First-principles data

AM05 gives H4I2O2V [C2/m] a volume per atom of 18 Å3/atom.